| Formula | Symmetry | Case | Functional | Remark | Result |
|---|---|---|---|---|---|
| D019 Ti3Ga | - | (10-10)-oriented surface, terminated by TiGa over 2 Ti | r²SCAN | - | surface energy 2.06 J/m2 |
| Mg2(SeO3)F2 | Pnma | Mg self-interstitial | r2SCAN with HSE06 band edges | further charges may be stable | zero-phonon line for hole capture in charge state +1 3.49 eV; structural relaxation energy after a defect of charge +1 captures a hole 2.27 eV; avg. phonon energy (h⁺ capture at q = +1) 42 meV; Huang–Rhys factor S (lower bound, hole capture, q = +1) 53.7; classical barrier height Eb for nonradiative h⁺ capture at q = +1 0.17 eV; emission peak energy for radiative hole capture in charge state +1 1.23 eV |
| Ba3SrS4 | P4/mmm | (110) surface, ending in Ba3SrS4 over Ba3SrS4, from the bulk band edges | HSE | - | E_vac − E_VBM 4.99 eV |
| indium gallium zinc oxide (InGaZnO4) | P2/m | complex formed by a vacant Zn site and a W-on-In substitution, an ordered alloy | HSE | - | pairing energy for n-type limit, EF = Ec (energy released on pairing) 1.28 eV |
| Au3SbS3 | R3c | self-trapped electron | r²SCAN | no self-trapped carrier was found | trapping energy 0.00 eV |
| magnesium tetraphosphide (MgP4) | P2_1/c | O-on-P substitution, site 4e at 0.25 0.21 0.75 | DD-RSH-CAM | further charges may be stable | trap level Et − Ev (-1/+1) 0.71 eV; trap depth Ec − Et (-1/+1) 0.54 eV |
| BiIn2Se4 | P4/nnc | N on Se's site, in the growth that favours it most | r2SCAN+rVV10 with HSE06 band edges | further charges may be stable | defect formation energy with EF halfway between the VBM and CBM 2.72 eV |
| enargite-type copper(I) tetrathiophosphate | - | interstitial H, in the growth that favours it most | r2SCAN with HSE06 band edges | - | charge-state 0 formation energy (EF at the VB maximum) 2.34 eV; charge-state -1 formation energy (EF at the VB maximum) 2.99 eV |
| CaTi2O5 | Pbam | (010)-oriented surface, terminated by a half-occupied layer of Ti2O2 over O | r²SCAN | - | energy of filled surface states above the top of the valence band 0.73 eV; mean tensile surface stress (τ11 + τ22)/2 1.1 N/m |
| molybdenum(III) fluoride (MoF3) | R-3c | (01-12)-oriented surface, terminated by a half-occupied layer of F over F and Mo, from the bulk band edges | r2SCAN+U | - | E_vac − E_VBM 7.18 eV |
| hafnium zirconate (HfZrO4) | Pc | complex formed by a Ga-on-Hf substitution and a Ga-on-Hf substitution, an ordered alloy | HSE | some electrons of Ga_Hf–Ga_Hf(-4) may be the host's own; shallow levels aren't counted | lowest stable charge state q_min -4 e |
| ReAl6 | Cmcm | (111)-oriented surface, terminated by Al over Al and 2 Al | r²SCAN | - | mean tensile surface stress (τ11 + τ22)/2 1.1 N/m |
| CdZn3Se4 | P-4m2 | Se on Cd's site | r2SCAN+rVV10 with HSE06 band edges | - | zero-phonon line for hole capture in charge state -1 1.61 eV; structural relaxation energy after a defect of charge -1 captures a hole 1.01 eV; avg. phonon energy (h⁺ capture at q = -1) 10 meV; Huang–Rhys factor S (lower bound, hole capture, q = -1) 98.8; classical barrier height Eb for nonradiative h⁺ capture at q = -1 0.09 eV; emission peak energy for radiative hole capture in charge state -1 0.61 eV |
| baddeleyite-type hafnium dioxide | - | Lu-on-Hf substitution | PBE0 | - | trap level Et − Ev (0/+1) 0.62 eV; trap level Et − Ev (-1/0) 0.87 eV |
| Ca2IBr3 | R-3m | - | r2SCAN+rVV10 | - | average volume per atom 34.6 A^3/atom |
| half-Heusler VRuSb | F-43m | Te-on-Sb substitution | r2SCAN with HSE06 band edges | - | trap level Et − Ev (0/+1) 1.16 eV; trap depth Ec − Et (0/+1) 0.00 eV |
| Ba2ReO5 | Pnma | (001)-oriented surface, terminated by Ba over O | r²SCAN | The ionisation energy lies outside the usual range, so it may be wrong | Δz of surface Ba (positive away from the slab center) -0.19 Å |
| RbBaScSi3O9 | P2_1/c | vacant Rb site | r2SCAN with HSE06 band edges | further charges may be stable | no-phonon line energy for electron trapping by the defect in charge state 0 4.95 eV; relaxation energy for electron capture in charge state 0 1.37 eV; mean energy of the phonons coupled to electron capture by a center of charge 0 76 meV; lower bound on the electron–phonon coupling strength (Huang–Rhys S) for electron capture at defect charge 0 18.0; classical electron capture barrier for charge state 0 2.33 eV; emission maximum assuming radiative electron capture by a center of charge 0 3.57 eV |
| LaPdIn5 | P4/mmm | (001)-oriented surface, terminated by a half-occupied layer of Pd over 2 In | r²SCAN | - | surface energy 0.92 J/m2 |
| NdCu4Al8 | I4/mmm | (101)-oriented surface, terminated by Al over NdCu2Al2 | r²SCAN | - | workfunction 4.01 eV |
| CaCTeO5 | Pbca | (011)-oriented surface, terminated by Ca over CaTeO, from the bulk band edges | r²SCAN | - | EA 1.26 eV |
| C2H2AgClN2S2 | P212121 | (001) surface, ending in S over Ag | r2SCAN+rVV10 | - | surface energy 0.34 J/m2 |
| AISe (AgInSe2) | R-3m | (10-14)-oriented surface, terminated by AgInSe2 over AgInSe2 | r²SCAN | - | surface energy 0.24 J/m2 |
| B2 WMo | Pm-3m | (110) surface, ending in WMo over WMo | r²SCAN | - | surface energy 3.28 J/m2 |